Within r2SCAN with semicore states, a Zn atom (bonded to 4 O at 1.94 to 2.02 Å) in amorphous InGaZnO4 generated with a cooling rate of 270 K/ps (quenched structure 6, no defects) (remark: such values missed their lab check; a learned potential made the glass; the sign means little, as η is near 1) is found to have a nuclear quadrupole coupling constant C_Q of ⁶⁷Zn of -18.5 MHz.